Relaxed structures from a DFT study of an N vacancy near the interface of Si3N4 on the polar faces of Al0.25Ga0.75N

They can include metastable forms and reference structures, such as a clean host or a free molecule. Learned potentials proposed many of the starting structures, and made any amorphous part.

A periodic cell (Al20Ga55H21N145Si50, charge -2, net moment 1 μB), relaxed in r2SCAN:
291
Lattice="11.4786 0 0 -0.4415 11.4701 0 -0.3003 -0.2072 23.7841" pbc="T T T"
H 7.238 10.326 0.015
N 10.196 1.187 0.471
N 0.026 6.609 0.55
N 9.156 4.399 0.679
N 6.977 1.977 0.771
N 3.82 2.709 0.821
N 0.737 3.506 0.836
N 6.076 5.026 0.76
N 2.112 8.89 0.831
N 10.552 9.672 0.811
N 4.298 11.081 0.778
N 1.629 0.408 0.936
N 3.09 5.8 0.936
N 8.289 7.369 0.91
N 5.229 8.039 0.898
N 7.455 10.421 0.997
Ga 8.731 2.486 1.247
Ga 10.128 7.847 1.329
Al 9.239 10.964 1.303
Ga 6.528 0.281 1.428
Ga 3.35 0.893 1.432
Al 0.392 1.666 1.351
Ga 5.677 3.185 1.389
Ga 2.566 4.09 1.446
Ga 10.933 4.856 1.404
Ga 7.823 5.569 1.44
Al 4.751 6.266 1.441
Ga 1.777 7.04 1.369
Al 0.827 10.181 1.404
Ga 6.974 8.63 1.533
Ga 3.888 9.329 1.485
N 9.218 10.934 3.22
N 0.35 1.748 3.265
N 8.775 2.515 3.255
N 5.65 3.321 3.348
N 10.954 4.838 3.314
N 10.092 7.838 3.287
N 0.853 10.07 3.313
N 6.517 0.207 3.37
N 3.482 0.954 3.377
N 2.565 4.054 3.395
N 7.811 5.548 3.362
N 4.813 6.328 3.363
N 1.728 7.109 3.365
N 6.934 8.613 3.441
N 3.886 9.318 3.411
Ga 1.675 0.44 3.914
Ga 10.085 1.24 3.933
Ga 6.987 2.015 3.934
Al 3.032 5.826 3.918
Ga 10.536 9.646 3.922
Ga 3.893 2.753 3.982
Ga 0.794 3.512 3.962
Ga 9.188 4.285 3.953
Al 6.078 5.055 3.967
Ga -0.044 6.604 3.985
Ga 8.321 7.342 3.971
Al 5.205 8.077 4.005
Al 2.128 8.852 3.988
Ga 7.449 10.434 3.964
Ga 4.335 11.142 4.028
N 2.992 5.844 5.842
N 1.69 0.459 5.884
N 10.092 1.227 5.887
N 6.977 1.958 5.905
N 3.889 2.752 5.924
N 0.77 3.544 5.916
N 9.245 4.304 5.903
N 6.099 5.044 5.852
N -0.035 6.558 5.937
N 8.325 7.361 5.906
N 5.184 8.131 5.884
N 2.16 8.851 5.889
N 10.531 9.651 5.874
N 7.415 10.457 5.917
N 4.364 11.128 5.979
Al 6.542 0.214 6.529
Ga 8.756 2.5 6.506
Ga 5.662 3.262 6.533
Ga 2.563 4.051 6.52
Al 10.977 4.802 6.516
Ga 7.865 5.56 6.497
Ga 4.768 6.321 6.511
Al 1.715 7.095 6.485
Ga 10.104 7.873 6.524
Ga 6.971 8.646 6.5
Al 3.887 9.366 6.517
Ga 0.824 10.145 6.543
Ga 9.207 10.916 6.538
Ga 3.448 0.965 6.558
Ga 0.38 1.737 6.552
N 6.536 0.22 8.431
N 8.757 2.507 8.448
N 10.989 4.791 8.41
N 7.817 5.559 8.434
N 1.722 7.098 8.374
N 6.941 8.63 8.442
N 3.92 9.332 8.405
N 3.42 1.006 8.519
N 0.419 1.705 8.521
N 5.626 3.293 8.491
N 2.61 4.011 8.481
N 4.824 6.321 8.468
N 10.096 7.914 8.465
N 0.843 10.195 8.512
N 9.21 10.917 8.49
Ga 9.195 4.318 9.021
Ga -0.05 6.606 9.012
Ga 8.307 7.366 9.02
Al 5.221 8.095 9.023
Ga 10.089 1.24 9.1
Ga 6.981 2.005 9.085
Al 3.896 2.761 9.102
Ga 0.84 3.521 9.13
Al 6.1 5.042 9.055
Ga 3.022 5.819 9.087
Ga 2.149 8.863 9.103
Ga 7.428 10.409 9.085
Ga 4.309 11.14 9.058
Al 1.715 0.456 9.162
Ga 10.558 9.694 9.189
N 9.192 4.325 10.942
N 6.12 5.018 10.947
N -0.035 6.647 10.928
N 8.334 7.388 10.93
N 5.214 8.095 10.902
N 10.079 1.306 11.039
N 3.904 2.771 10.996
N 2.967 5.852 11.031
N 7.438 10.412 11.044
N 4.27 11.06 10.994
N 1.683 0.456 11.076
N 7.048 1.995 11.053
N 0.822 3.505 11.132
N 2.178 8.814 11.064
N 10.56 9.755 11.205
Ga 10.966 4.875 11.52
Ga 6.475 0.177 11.575
Al 0.361 1.712 11.646
Al 8.798 2.588 11.565
Ga 5.671 3.24 11.625
Ga 7.856 5.626 11.586
Ga 4.783 6.297 11.576
Al 1.653 7.075 11.64
Ga 10.088 7.908 11.609
Ga 6.975 8.602 11.585
Al 3.931 9.279 11.583
Ga 3.47 0.971 11.707
Ga 2.612 4.068 11.783
Ga 9.144 11.036 11.751
Ga 0.939 10.124 11.874
H 0.265 1.516 13.227
H 3.661 1.103 13.27
N 6.158 0.044 13.408
N 8.999 2.957 13.363
N 10.794 5.212 13.449
N 8.068 5.758 13.504
N 4.999 6.155 13.476
N 1.357 7.149 13.485
N 9.964 7.817 13.504
N 6.959 8.276 13.472
N 4.054 8.739 13.493
N 5.605 3.18 13.702
N 2.973 4.29 13.652
N 9.095 0.036 13.76
N 1.548 9.816 13.799
H 6.575 3.447 13.909
H -0.008 4.548 13.861
Si 9.163 4.57 13.93
H 4.212 9.667 13.919
Si 8.368 7.408 14.025
Si -0.224 6.853 14.11
Si 5.441 7.675 14.096
Si 4.574 4.681 14.207
Si 2.383 8.322 14.237
H 0.473 2.65 14.283
H 9.373 10.995 14.321
Si 5.683 1.377 14.442
Si 8.905 1.741 14.547
Si 7.037 11.222 14.457
N 0.577 3.393 14.987
N 7.33 1.428 15.119
Si 2.192 3.913 15.115
Si 0.921 10.53 15.154
N 1.572 0.736 15.411
N 9.228 4.304 15.595
N 10.686 10.624 15.554
N 4.72 0.512 15.708
N 3.362 2.749 15.707
N 8.431 7.82 15.737
N 10.152 1.828 15.76
N 5.588 7.803 15.813
N 2.81 8.007 15.844
N 6.778 10.246 15.775
N 4.741 4.832 15.936
N -0.382 6.801 15.874
Si 10.651 3.452 16.02
Si -0.059 0.782 16.145
Si 3.08 1.17 16.124
H 9.053 5.087 16.211
N 1.969 5.263 16.242
Si 7.016 8.628 16.3
Si 5.338 10.833 16.731
Si 4.544 3.345 16.832
Si 9.79 7.581 16.758
Si 4.223 8.158 16.845
N 1.262 9.91 16.809
H 6.44 2.081 16.92
Si 3.485 5.425 17.029
Si 0.52 5.754 17.004
Si -0.385 10.178 17.18
N -0.389 4.209 17.463
N 5.71 2.373 17.576
Si 2.35 8.921 17.605
H 6.807 6.054 17.687
N 2.651 1.339 17.781
N 10.272 8.908 17.836
N -0.137 0.304 17.874
N 9.397 6.418 17.944
N 3.497 4.014 18.042
N 4.081 6.692 17.954
N 7.086 8.802 18.018
N 7.005 0.209 18.061
H 2.172 0.563 18.213
H 8.756 2.113 18.469
N 0.627 6.745 18.452
Si 7.919 5.991 18.648
Si 2.678 2.734 18.772
Si 7.408 10.387 18.758
Si 10.059 3.883 18.897
Si 5.976 1.268 18.988
N 9.644 2.204 18.961
N 8.347 4.427 19.2
Si 10.569 6.507 19.213
Si 10.369 0.688 19.279
N 1.954 8.812 19.367
N 9.005 10.667 19.409
Si 4.255 6.282 19.649
Si 6.497 8.145 19.56
Si 10.12 9.295 19.559
N 4.979 -0.076 19.777
N 1.284 3.015 19.797
N 10.928 4.974 19.925
Si 1.565 7.23 19.912
N 3.773 2.312 20.003
N 5.416 4.907 20.023
N 7.491 6.874 20.095
N 4.88 7.952 20.108
N 6.38 2.478 20.231
N 2.552 5.835 20.176
N 9.914 7.747 20.186
N 6.648 9.763 20.183
Si 7.094 4.044 20.291
N 2.135 0.301 20.37
Si 1.117 4.627 20.474
Si 3.776 0.735 20.628
Si 4.878 3.372 20.606
N -0.084 9.888 20.619
Si 1.663 10.056 20.552
Si 4.784 9.745 20.665
Si 1.129 1.596 20.893
N 10.987 0.961 20.985
H -0.455 10.731 21.07
Si 8.69 7.361 21.324
N 0.681 7.339 21.499
H 0.157 8.217 21.457
N 3.137 9.882 21.576
Si 7.267 10.091 21.776
N 8.37 0.277 22.02
N 7.331 4.316 22.032
N 0.747 4.803 22.186
N 9.524 6.01 22.224
N 8.209 8.737 22.177
N 4.081 0.945 22.313
N 4.497 3.652 22.265
N 5.536 10.155 22.269
H 7.569 0.82 22.367
Si 9.814 1.244 22.377
N 1.662 2.291 22.385
N 10.087 3.025 22.383
H 5.463 6.143 22.39
Si -0.193 6.209 22.53
Si 8.937 4.389 22.691
Si 5.751 4.751 22.79
Si 4.053 10.836 22.816
Si 3.417 2.41 22.882
Si 0.352 3.325 22.898
H 1.888 8.66 23.594
H 10.202 9.443 23.57
H 7.934 7.322 23.683
H 4.958 7.891 23.661

A periodic cell (Al20Ga55H21N145Si50, charge -2, net moment 1 μB), relaxed in r2SCAN:
291
Lattice="11.4786 0 0 -0.4415 11.4701 0 -0.3003 -0.2072 23.7841" pbc="T T T"
H 7.202 10.357 0.032
N 10.208 1.202 0.498
N 0.034 6.615 0.555
N 9.172 4.399 0.688
N 6.999 1.985 0.793
N 3.842 2.723 0.827
N 0.752 3.514 0.843
N 6.088 5.037 0.763
N 2.126 8.901 0.826
N 10.563 9.679 0.808
N 4.32 11.097 0.801
N 1.641 0.419 0.949
N 3.099 5.81 0.948
N 8.3 7.372 0.912
N 5.24 8.05 0.897
N 7.465 10.431 1.007
Ga 8.755 2.494 1.236
Ga 10.136 7.854 1.314
Al 9.249 10.97 1.296
Ga 6.541 0.29 1.439
Ga 3.366 0.906 1.422
Al 0.406 1.678 1.356
Ga 5.692 3.198 1.38
Ga 2.579 4.096 1.436
Ga 10.95 4.865 1.394
Ga 7.834 5.572 1.429
Al 4.764 6.275 1.433
Ga 1.784 7.051 1.357
Al 0.839 10.189 1.394
Ga 6.986 8.638 1.523
Ga 3.9 9.341 1.478
N 9.224 10.938 3.218
N 0.355 1.756 3.268
N 8.788 2.517 3.25
N 5.66 3.327 3.344
N 10.96 4.845 3.307
N 10.097 7.844 3.278
N 0.856 10.076 3.307
N 6.526 0.214 3.379
N 3.488 0.961 3.373
N 2.572 4.059 3.389
N 7.821 5.55 3.355
N 4.821 6.335 3.357
N 1.729 7.116 3.357
N 6.942 8.617 3.434
N 3.891 9.325 3.406
Ga 1.681 0.447 3.9
Ga 10.093 1.242 3.931
Ga 6.995 2.024 3.924
Ga 9.196 4.29 3.939
Al 3.036 5.833 3.9
Ga 10.541 9.65 3.911
Ga 3.9 2.761 3.971
Ga 0.802 3.521 3.952
Al 6.083 5.062 3.957
Ga -0.04 6.611 3.976
Ga 8.326 7.345 3.957
Al 5.211 8.084 3.995
Al 2.131 8.858 3.978
Ga 7.454 10.436 3.956
Ga 4.338 11.149 4.019
N 6.099 5.049 5.839
N 2.988 5.849 5.825
N 1.684 0.464 5.87
N 10.088 1.23 5.881
N 6.979 1.966 5.891
N 3.887 2.759 5.911
N 0.766 3.549 5.902
N 9.24 4.306 5.886
N -0.044 6.562 5.925
N 8.325 7.363 5.89
N 5.184 8.134 5.87
N 2.154 8.855 5.876
N 10.525 9.655 5.859
N 7.417 10.459 5.904
N 4.362 11.135 5.967
Al 6.542 0.218 6.515
Ga 3.443 0.971 6.542
Ga 0.376 1.743 6.543
Ga 8.755 2.505 6.501
Ga 5.66 3.268 6.522
Ga 2.559 4.058 6.507
Al 10.97 4.803 6.505
Ga 7.863 5.564 6.488
Ga 4.764 6.324 6.497
Al 1.71 7.098 6.472
Ga 10.097 7.88 6.517
Ga 6.97 8.647 6.488
Al 3.884 9.37 6.501
Ga 0.818 10.149 6.528
Ga 9.204 10.918 6.533
N 6.534 0.222 8.412
N 8.749 2.51 8.435
N 10.972 4.787 8.392
N 7.81 5.562 8.419
N 4.814 6.32 8.445
N 1.706 7.096 8.355
N 6.935 8.63 8.422
N 3.911 9.333 8.38
N 3.408 1.01 8.494
N 0.405 1.708 8.505
N 5.618 3.296 8.473
N 2.595 4.014 8.46
N 10.079 7.919 8.45
N 0.826 10.196 8.488
N 9.202 10.917 8.477
Ga 9.182 4.32 9.025
Al 6.09 5.046 9.049
Ga -0.071 6.603 8.994
Ga 8.293 7.366 9.024
Al 5.213 8.093 9.004
Ga 4.299 11.143 9.031
Al 1.702 0.455 9.145
Ga 10.076 1.239 9.097
Ga 6.971 2.01 9.074
Al 3.883 2.766 9.086
Ga 0.827 3.524 9.125
Ga 3.012 5.821 9.075
Ga 2.136 8.866 9.08
Ga 7.42 10.405 9.078
Ga 10.547 9.693 9.19
N 9.167 4.322 10.94
N 6.103 5.025 10.936
N -0.078 6.638 10.896
N 8.306 7.388 10.929
N 5.203 8.091 10.87
N 1.664 0.451 11.046
N 10.057 1.298 11.03
N 7.03 2.004 11.03
N 3.883 2.78 10.972
N 2.95 5.853 11.009
N 2.159 8.814 11.021
N 7.424 10.405 11.03
N 4.254 11.066 10.953
N 0.799 3.502 11.118
N 10.542 9.75 11.196
Ga 6.46 0.179 11.538
Ga 10.941 4.873 11.528
Al 3.918 9.281 11.541
Al 0.345 1.702 11.636
Al 8.78 2.584 11.568
Ga 5.648 3.249 11.608
Ga 7.833 5.629 11.608
Ga 4.765 6.306 11.581
Al 1.613 7.074 11.589
Ga 10.061 7.902 11.618
Ga 6.944 8.597 11.604
Ga 3.449 0.971 11.676
Ga 2.589 4.075 11.78
Ga 9.123 11.028 11.759
Ga 0.934 10.117 11.879
H 3.615 1.116 13.227
H 0.249 1.471 13.206
N 6.139 0.074 13.356
N 8.995 2.939 13.362
N 10.758 5.204 13.447
N 1.273 7.153 13.396
N 4.045 8.764 13.407
N 8.039 5.752 13.527
N 4.986 6.165 13.473
N 9.912 7.815 13.505
N 6.914 8.28 13.488
N 2.93 4.305 13.645
N 5.569 3.197 13.672
N 9.061 0.004 13.776
N 1.558 9.799 13.762
H 6.534 3.477 13.891
H -0.045 4.541 13.868
Si 9.139 4.556 13.942
H 4.147 9.688 13.85
Si -0.266 6.854 14.1
Si 8.32 7.419 14.058
Si 5.372 7.7 14.123
Si 4.528 4.704 14.213
Si 2.372 8.256 14.157
H 0.43 2.606 14.275
H 9.329 10.948 14.331
Si 5.655 1.414 14.367
Si 6.976 11.233 14.448
Si 8.885 1.729 14.561
N 0.532 3.362 14.963
N 7.287 1.447 15.084
Si 2.141 3.896 15.105
Si 0.967 10.477 15.16
N 1.537 0.708 15.393
N 4.622 0.541 15.552
N 9.205 4.255 15.599
N 2.881 7.663 15.583
N 10.729 10.528 15.587
N 3.324 2.761 15.697
N 10.138 1.767 15.774
N 8.384 7.88 15.764
N 6.607 10.298 15.776
N 4.715 4.813 15.94
N -0.427 6.791 15.863
N 5.525 7.856 15.851
Si 10.633 3.403 16.033
Si 3.016 1.188 16.093
Si -0.082 0.694 16.163
H 9.027 5.022 16.234
N 1.904 5.183 16.267
Si 6.947 8.691 16.336
Si 5.091 10.899 16.621
Si 4.533 3.31 16.836
Si 9.768 7.601 16.771
Si 4.007 7.949 16.754
N 1.387 9.802 16.76
H 6.458 2.057 16.923
Si 3.423 5.367 17.026
Si 0.482 5.754 17.004
Si -0.246 10.088 17.199
N 11.054 4.191 17.466
N 5.695 2.304 17.56
H 6.796 6.069 17.707
N 2.658 1.339 17.771
N -0.081 0.232 17.895
N 9.387 6.419 17.947
N 10.335 8.876 17.869
Si 2.714 9.487 17.866
N 3.985 6.643 17.955
N 7.075 8.892 18.037
N 3.501 3.978 18.052
H 2.288 0.519 18.232
N 7.375 0.432 18.316
N 0.612 6.713 18.468
H 8.772 1.984 18.6
Si 7.921 5.982 18.656
Si 2.673 2.712 18.785
Si 7.487 10.445 18.846
Si 10.062 3.841 18.911
Si 6.103 1.262 19.017
N 9.701 2.162 19.003
N 8.347 4.413 19.206
Si 10.565 6.478 19.221
Si 10.425 0.638 19.304
N 2.059 8.828 19.422
Si 6.517 8.165 19.548
N 9.098 10.609 19.506
Si 4.243 6.291 19.645
Si 10.196 9.262 19.59
N 5.075 -0.054 19.837
N 1.278 2.997 19.812
N 10.916 4.945 19.942
Si 1.585 7.231 19.859
N 3.749 2.328 20.045
N 5.413 4.94 20.033
N 7.505 6.885 20.096
N 4.896 7.967 20.083
N 6.36 2.523 20.249
N 2.552 5.823 20.175
N 9.94 7.722 20.21
N 6.696 9.749 20.234
Si 7.092 4.063 20.301
N 2.192 0.293 20.413
Si 1.119 4.624 20.465
Si 3.836 0.75 20.643
Si 4.868 3.4 20.597
Si 1.731 10.047 20.608
Si 4.845 9.763 20.697
N -0.011 9.851 20.672
Si 1.172 1.583 20.921
N 11.039 0.93 21.046
H -0.4 10.689 21.117
Si 8.706 7.354 21.33
N 0.713 7.33 21.498
H 0.203 8.216 21.467
N 3.201 9.888 21.633
Si 7.319 10.07 21.813
N 7.343 4.336 22.047
N 8.413 0.262 22.054
N 0.764 4.801 22.191
N 9.541 6.002 22.239
N 8.244 8.709 22.231
N 4.13 0.962 22.34
N 4.503 3.681 22.272
N 5.593 10.155 22.324
H 7.606 0.801 22.388
Si 9.841 1.247 22.37
N 1.69 2.295 22.412
N 10.103 3.021 22.398
H 5.482 6.172 22.408
Si -0.173 6.211 22.512
Si 8.953 4.391 22.691
Si 5.761 4.771 22.784
Si 4.106 10.855 22.836
Si 3.444 2.425 22.88
Si 0.374 3.329 22.898
H 1.906 8.669 23.589
H 10.202 9.44 23.567
H 7.952 7.345 23.685
H 4.968 7.906 23.66

A periodic cell (Al20Ga55H21N145Si50, charge -4, net moment 1 μB), relaxed in r2SCAN:
291
Lattice="11.4786 0 0 -0.4415 11.4701 0 -0.3003 -0.2072 23.7841" pbc="T T T"
H 7.185 10.363 0.028
N 10.211 1.199 0.5
N 0.029 6.618 0.561
N 9.168 4.405 0.689
N 6.995 1.992 0.795
N 3.84 2.736 0.834
N 6.087 5.047 0.771
N 2.116 8.905 0.818
N 10.558 9.684 0.809
N 4.313 11.089 0.771
N 0.742 3.518 0.861
N 8.295 7.379 0.911
N 5.233 8.051 0.895
N 1.638 0.426 0.962
N 3.094 5.814 0.956
N 7.46 10.435 1.002
Ga 8.754 2.494 1.238
Ga 10.133 7.857 1.319
Al 9.243 10.976 1.296
Ga 6.53 0.294 1.427
Ga 3.371 0.908 1.406
Al 0.4 1.68 1.363
Ga 5.69 3.205 1.383
Ga 2.572 4.099 1.444
Ga 10.94 4.872 1.406
Ga 7.834 5.58 1.434
Al 4.759 6.279 1.438
Ga 1.776 7.056 1.357
Al 0.833 10.194 1.392
Ga 6.98 8.644 1.522
Ga 3.893 9.347 1.466
N 9.217 10.942 3.218
N 0.349 1.759 3.275
N 8.78 2.523 3.255
N 5.653 3.334 3.349
N 10.952 4.849 3.319
N 10.09 7.848 3.283
N 0.851 10.076 3.306
N 6.517 0.217 3.373
N 3.486 0.965 3.366
N 2.565 4.064 3.397
N 7.813 5.557 3.36
N 4.815 6.339 3.362
N 1.724 7.12 3.361
N 6.932 8.623 3.434
N 3.883 9.327 3.4
Ga 1.679 0.449 3.895
Ga 10.084 1.247 3.932
Ga 6.989 2.027 3.925
Ga 9.187 4.294 3.948
Al 3.029 5.837 3.904
Ga 10.533 9.655 3.914
Ga 3.895 2.763 3.972
Ga 0.793 3.524 3.96
Al 6.078 5.066 3.961
Ga -0.047 6.615 3.98
Ga 8.319 7.352 3.962
Al 5.203 8.089 3.995
Al 2.126 8.861 3.977
Ga 7.447 10.443 3.956
Ga 4.332 11.152 4.017
N 6.091 5.053 5.845
N 2.982 5.853 5.831
N 1.682 0.466 5.87
N 10.082 1.232 5.886
N 6.969 1.967 5.898
N 3.881 2.761 5.915
N 0.76 3.552 5.913
N 9.234 4.311 5.899
N -0.047 6.565 5.932
N 8.315 7.367 5.898
N 5.175 8.139 5.872
N 2.15 8.857 5.878
N 10.52 9.657 5.865
N 7.408 10.463 5.909
N 4.356 11.135 5.97
Al 6.534 0.221 6.519
Ga 3.437 0.974 6.544
Ga 0.371 1.743 6.545
Ga 8.747 2.507 6.503
Ga 5.653 3.271 6.526
Ga 2.552 4.061 6.512
Al 10.964 4.807 6.511
Ga 7.855 5.569 6.496
Ga 4.757 6.329 6.501
Al 1.704 7.101 6.476
Ga 10.09 7.882 6.521
Ga 6.962 8.652 6.492
Al 3.877 9.373 6.503
Ga 0.812 10.153 6.531
Ga 9.197 10.921 6.537
N 6.524 0.225 8.418
N 8.74 2.512 8.441
N 10.967 4.79 8.4
N 7.798 5.565 8.43
N 1.7 7.099 8.361
N 6.924 8.633 8.43
N 3.904 9.335 8.385
N 3.4 1.015 8.501
N 0.399 1.709 8.512
N 5.607 3.303 8.481
N 2.589 4.018 8.469
N 4.806 6.326 8.453
N 10.07 7.921 8.458
N 0.821 10.2 8.495
N 9.194 10.918 8.485
Ga 9.174 4.323 9.024
Ga -0.078 6.607 8.998
Ga 8.284 7.371 9.03
Al 5.205 8.097 9.012
Ga 4.291 11.146 9.035
Al 1.696 0.458 9.15
Ga 10.069 1.24 9.099
Ga 6.962 2.014 9.076
Al 3.875 2.769 9.092
Ga 0.82 3.525 9.129
Al 6.079 5.051 9.056
Ga 3.005 5.825 9.082
Ga 2.128 8.869 9.086
Ga 7.412 10.408 9.084
Ga 10.541 9.695 9.197
N 9.159 4.325 10.941
N 6.091 5.03 10.944
N -0.084 6.64 10.902
N 8.296 7.39 10.937
N 5.193 8.094 10.879
N 10.05 1.299 11.034
N 7.022 2.007 11.034
N 3.876 2.783 10.978
N 2.942 5.857 11.019
N 2.152 8.815 11.028
N 7.416 10.405 11.038
N 4.245 11.067 10.959
N 1.657 0.454 11.051
N 0.793 3.503 11.124
N 10.537 9.752 11.206
Ga 6.453 0.181 11.54
Ga 10.933 4.873 11.528
Al 0.337 1.704 11.638
Al 8.773 2.586 11.565
Ga 5.64 3.253 11.616
Ga 7.825 5.629 11.608
Ga 4.756 6.313 11.597
Al 1.605 7.078 11.6
Ga 10.052 7.906 11.625
Ga 6.933 8.599 11.616
Al 3.908 9.284 11.553
Ga 3.441 0.974 11.681
Ga 2.582 4.077 11.787
Ga 9.118 11.028 11.768
Ga 0.927 10.12 11.89
H 3.613 1.121 13.232
H 0.244 1.477 13.209
N 6.136 0.074 13.358
N 8.988 2.939 13.357
N 10.748 5.2 13.445
N 1.263 7.156 13.406
N 4.033 8.769 13.416
N 8.025 5.744 13.527
N 4.972 6.172 13.49
N 9.897 7.804 13.51
N 6.895 8.274 13.498
N 5.56 3.202 13.676
N 2.922 4.308 13.65
N 9.057 0.009 13.778
N 1.556 9.806 13.76
H 6.524 3.481 13.898
H -0.056 4.535 13.87
Si 9.13 4.553 13.941
H 4.13 9.693 13.862
Si -0.276 6.847 14.106
Si 8.301 7.41 14.061
Si 4.518 4.708 14.224
Si 5.348 7.71 14.151
Si 2.358 8.263 14.175
H 0.426 2.606 14.276
H 9.33 10.957 14.336
Si 5.646 1.413 14.369
Si 6.974 11.238 14.449
Si 8.881 1.729 14.556
N 0.524 3.365 14.961
N 7.283 1.454 15.077
Si 2.135 3.896 15.112
Si 0.972 10.471 15.171
N 1.544 0.708 15.395
N 4.624 0.545 15.55
N 9.194 4.248 15.596
N 2.874 7.677 15.599
N 10.724 10.537 15.561
N 3.313 2.761 15.7
N 10.135 1.764 15.761
N 8.361 7.859 15.762
N 6.625 10.312 15.784
N 4.706 4.814 15.947
N -0.444 6.763 15.859
N 5.493 7.894 15.875
Si 10.622 3.394 16.032
Si 3.021 1.187 16.101
Si -0.081 0.694 16.154
H 9.018 5.012 16.235
N 1.897 5.183 16.267
Si 6.938 8.7 16.343
N 1.371 9.771 16.749
Si 5.124 10.946 16.656
Si 4.523 3.308 16.846
Si 9.753 7.581 16.758
Si 3.96 8.01 16.8
H 6.487 2.106 16.919
Si 3.415 5.373 17.037
Si 0.468 5.73 17.011
Si -0.252 10.086 17.176
N 11.043 4.168 17.467
N 5.719 2.33 17.556
H 6.786 6.074 17.716
N 2.725 1.312 17.788
N 10.313 8.862 17.812
N -0.09 0.233 17.869
N 9.378 6.407 17.942
N 3.965 6.653 17.961
N 7.092 8.907 18.037
Si 2.625 9.529 18.019
N 3.485 3.971 18.05
H 2.557 0.429 18.276
N 7.437 0.474 18.335
N 0.592 6.654 18.475
H 8.784 1.94 18.629
Si 7.917 5.978 18.657
Si 2.681 2.688 18.805
Si 7.514 10.465 18.844
Si 10.061 3.818 18.921
Si 6.143 1.292 19.021
N 9.714 2.144 19.023
N 8.347 4.41 19.204
Si 10.553 6.45 19.224
Si 10.457 0.621 19.311
N 2.172 8.556 19.443
Si 6.538 8.171 19.547
Si 10.225 9.245 19.52
N 9.123 10.593 19.498
Si 4.241 6.31 19.645
N 5.148 0.028 19.842
N 1.262 2.971 19.811
Si 1.574 7.097 19.904
N 10.901 4.918 19.959
N 5.42 4.964 20.033
N 3.757 2.357 20.072
N 7.526 6.889 20.094
N 4.932 7.965 20.082
N 2.55 5.712 20.197
N 9.962 7.726 20.201
N 6.722 9.76 20.227
Si 1.881 10.094 20.217
N 6.373 2.555 20.254
Si 7.094 4.089 20.308
N 0.118 9.869 20.373
N 2.217 0.361 20.469
Si 1.116 4.575 20.481
Si 4.874 3.427 20.602
Si 3.864 0.763 20.669
Si 4.886 9.812 20.666
Si 1.182 1.584 20.948
H -0.248 10.657 20.914
N 11.055 0.908 21.063
Si 8.726 7.365 21.323
H 0.296 8.235 21.442
N 0.718 7.307 21.521
N 3.277 9.98 21.479
Si 7.339 10.077 21.812
N 8.427 0.265 22.049
N 7.346 4.355 22.053
N 0.743 4.799 22.203
N 9.537 6.009 22.243
N 8.267 8.717 22.227
N 4.512 3.707 22.282
N 5.627 10.169 22.323
H 7.616 0.806 22.367
N 4.168 0.997 22.364
Si 9.861 1.236 22.37
N 1.695 2.324 22.432
N 10.101 3.016 22.408
H 5.497 6.191 22.417
Si -0.184 6.213 22.523
Si 8.955 4.394 22.693
Si 5.768 4.788 22.792
Si 4.121 10.866 22.79
Si 3.452 2.447 22.883
Si 0.368 3.332 22.917
H 1.884 8.675 23.578
H 10.188 9.443 23.569
H 7.951 7.349 23.682
H 4.966 7.904 23.658
